Simulation summary

DFT (r2SCAN) run on TbZn (111) (space group Pm-3m), top layer Tb, then Zn and, on the other side, top layer Zn, then Tb finished: surface energy averaged over both terminations = 1.28 J/m², directionally averaged mean tensile surface stress f = 0.9 N/m
hybrid DFT (HSE06) run on beta-Si3N4, C_Si center finished: (+/0) charge transition level above the VBM = 0.44 eV, (+/0) charge transition level below the CBM = 5.33 eV, (0/2-) charge transition level above the VBM = 4.26 eV, (0/2-) charge transition level below the CBM = 1.52 eV
r2SCAN with HSE06 band edges run on β-NaFeO2-type ZnGeN2, Sm_Zn center, chemical potentials set by the host's decomposition products finished: energy of formation for net charge +1 with the electron chemical potential at the VBM = -0.17 eV, energy of formation for net charge 0 with the electron chemical potential at the VBM = 3.05 eV
r2SCAN+rVV10 run on C4H4N4O2Zn (space group P21/c), (10-2) surface, ending in H over O finished: specific surface energy = 0.32 J/m²
r2SCAN with HSE06 band edges run on ordered MgSn0.5Ge0.5P2 (space group I-4), Sb_Ge center, at the allowed chemical potentials that minimize its formation energy finished: formation energy with the Fermi level at midgap = 1.09 eV
r2SCAN with HSE06 band edges run on Ca4Al2Si2O11 (space group C2), Al_Ca center, on the 4c site with fractional coordinates (0.24, 0.51, 0.22) finished: no. of unpaired electrons for defect charge +1 = 0.00, no. of unpaired electrons for defect charge 0 = 1, no. of unpaired electrons for defect charge -1 = 0.00
DFT (r2SCAN) run on CaAg (space group Cmcm), (010) surface, ending in Ca over Ag finished: specific surface energy = 0.55 J/m²
hybrid DFT (HSE06) run on Cu2SiS3 (100) (space group Cmc2_1), top layer CuS, then SiS, from the bulk band edges finished: VBM depth below vacuum = 5.71 eV
r2SCAN with HSE06 band edges run on Zn3O(SO4)2 (space group P2_1/m), Li_Zn center, 2e site (0.37, 0.25, 0.26) (remark: further charges may be stable) finished: ZPL of the conduction-band-to-defect transition (initial charge state 0) = 4.30 eV, E_rel (e⁻ capture at q = 0) = 1.40 eV, average vibrational quantum for electron capture by a centre of charge 0 = 56 meV, S (Huang–Rhys, lower bound) for e⁻ capture at q = 0 = 25.2, classical CC-diagram barrier to nonradiative electron trapping by a defect of charge 0 = 1.50 eV, luminescence band maximum for radiative capture of an electron by the defect with charge 0 = 2.90 eV
DFT (r2SCAN) run on CaFe2As2 (101) (space group I4/mmm), top layer As, then Fe finished: direction-averaged surface stress (tensile positive) = 0.2 N/m
r2SCAN with HSE06 band edges run on LuBi3O6 (space group R-3), V_O center, frac. coords [0.02, 0.17, 0.87], Wyckoff symbol 18f (remark: further charges may be stable) finished: (2+/0) charge transition level above the VBM = 2.37 eV, (2+/0) charge transition level below the CBM = 1.09 eV
r2SCAN+rVV10 run on C2H10F10N2Np2 (110) (space group C2/c), top layer a half layer of F, then F finished: shift of the outer F atoms toward the vacuum, relative to the slab midplane = 1.08 Å
r2SCAN with HSE06 band edges run on α-cristobalite GeO2 (space group P41212), Al on Ge's site (remark: further charges may be stable) finished: ZPL of the conduction-band-to-defect transition (initial charge state 0) = 3.07 eV, E_rel (e⁻ capture at q = 0) = 1.22 eV, average vibrational quantum for electron capture by a centre of charge 0 = 65 meV, S (Huang–Rhys, lower bound) for e⁻ capture at q = 0 = 18.7, classical CC-diagram barrier to nonradiative electron trapping by a defect of charge 0 = 0.70 eV, luminescence band maximum for radiative capture of an electron by the defect with charge 0 = 1.84 eV
r2SCAN+rVV10 run on SeO2 (001) (space group P2_12_12_1), top layer O, then Se finished: occupied surface-state energy referenced to the valence band top = 0.49 eV, direction-averaged surface stress (tensile positive) = 0.5 N/m
DFT (r2SCAN) run on PbSb2O6-type CaSb2O6 (space group P-31m), neutral Ca vacancy, Ca-rich finished: E_form = 13.05 eV
DFT (r2SCAN) run on LaCo6Si4 (10-10) (space group P-6m2), top layer a half layer of La, then Co finished: vacuum work function = 2.85 eV
r2SCAN with HSE06 band edges run on LuBiO3 (space group C2/c), Bi_Lu center, on the 4c site with fractional coordinates (0.25, 0.25, 0) (remark: further charges may be stable) finished: ZPL of the conduction-band-to-defect transition (initial charge state +2) = 2.24 eV, E_rel (e⁻ capture at q = +2) = 1.15 eV, average vibrational quantum for electron capture by a centre of charge +2 = 70 meV, S (Huang–Rhys, lower bound) for e⁻ capture at q = +2 = 16.4, classical CC-diagram barrier to nonradiative electron trapping by a defect of charge +2 = 0.26 eV, luminescence band maximum for radiative capture of an electron by the defect with charge +2 = 1.10 eV
DFT (r2SCAN) run on YScIr2 (100) (space group P4/mmm), top layer a half layer of YSc, then 2 Ir finished: vacuum work function = 2.46 eV
DFT (r2SCAN) run on LaMg4Co (001) (space group Pmma), top layer Mg, then 2 Mg finished: vacuum work function = 3.66 eV
DFT (r2SCAN) run on cubic perovskite CsHgF3 (210) (space group Pm-3m), top layer a half layer of CsF, then HgF2 finished: calculated energy gap at the surface = 1.23 eV
r2SCAN with HSE06 band edges run on Ba4Ti3O10 (space group Fmm2), Al on Ti's site, site 8c at 0 0.14 0.49 finished: (0/-) charge transition level above the VBM = 0.87 eV, (0/-) charge transition level below the CBM = 2.97 eV
DD-RSH-CAM run on Cu2BeSnS4 (space group I-42m), Cu_Sn center (remark: further charges may be stable) finished: (0/-) charge transition level above the VBM = 0.83 eV, (0/-) charge transition level below the CBM = 0.70 eV, (-/2-) charge transition level above the VBM = 1.10 eV, (-/2-) charge transition level below the CBM = 0.44 eV
r2SCAN+rVV10 with HSE06 band edges run on InSbSe (space group Cm), Br_Se center, Wyckoff position 2a at (0.89, 0, 0.22), chemical potentials most favourable to the defect finished: energy of formation for net charge +1 with the electron chemical potential at the VBM = -0.13 eV, energy of formation for net charge -1 with the electron chemical potential at the VBM = 2.45 eV, energy of formation for net charge -2 with the electron chemical potential at the VBM = 4.24 eV, energy of formation for net charge -3 with the electron chemical potential at the VBM = 6.25 eV
r2SCAN+rVV10 with HSE06 band edges run on RbSbS2 (space group P-1), F_S center, site multiplicity 2, Wyckoff letter i, coordinates 0.33, 0.98, 0.37 finished: 0–0 transition energy for hole capture starting from charge state -1 = 1.46 eV, reorganization energy for hole capture by the q = -1 defect = 0.51 eV, ⟨ħω⟩ (h⁺ capture, initial q = -1) = 21 meV, lower-bound Huang-Rhys factor for capture of a hole by the defect with charge -1 = 24.6, classical hole capture barrier from the configuration coordinate diagram (initial charge -1) = 0.45 eV, luminescence peak if a centre of charge -1 captures a hole radiatively = 0.95 eV
DFT (r2SCAN) run on monoclinic Ga2O3, (S_O + In_Ga) complex finished: (2+/0) charge transition level above the VBM = 0.68 eV
DFT (r2SCAN) run on Cu2GeS3 (space group Imm2), dilute Ga impurity (remark: it replaces Ge) finished: enthalpy of dissolution per solute atom at saturation = 0.00 eV, volume change ΔV = -1.0 Å³ per solute atom
r2SCAN+rVV10 run on ZnSnSbP (space group I-42d), random-alloy phase finished: energy of mixing = 40.9 meV atom⁻¹, solid-solution interaction parameter W = 0.328 eV per shared site, mass density = 5.29 g/cc, excess volume relative to Vegard's law = -0.2 %
RPA+ on HSE06's orbitals run on rutile SnO2, Cl diffusing interstitially, charge state +1 (remark: this method missed its lab check) finished: diffusion barrier along [0 0 1] = 0.77 eV
DFT (r2SCAN) run on wurtzite ZnO, (V_Zn + Na_Zn) complex finished: metastable (-/2-) charge transition level above the VBM = 0.55 eV
r2SCAN with HSE06 band edges run on Ca2Zr3O8 (space group C2/m), Li_Ca center, at the allowed chemical potentials that minimize its formation energy (remark: further charges may be stable) finished: formation energy with the Fermi level at midgap = 0.88 eV
r2SCAN with HSE06 band edges run on wurtz-stannite Cu2CdSiSe4, Cu_Cd center finished: (0/-) charge transition level above the VBM = 0.07 eV, (0/-) charge transition level below the CBM = 1.50 eV
r2SCAN+rVV10 with HSE06 band edges run on ordered Mg0.5Hg0.25Cd0.25Se (space group I-42m), V_Hg center finished: no. of unpaired electrons for defect charge +2 = 0.00, no. of unpaired electrons for defect charge -1 = 1, no. of unpaired electrons for defect charge -2 = 0.00